With DFT-r2SCAN, we obtain for a random solid solution of (InxAl1−x)2O3 (x = 0.896) (R-3c, rhombohedral) an average In–O bond length of 2.19 angstrom and an average Al–O bond length of 2.01 angstrom.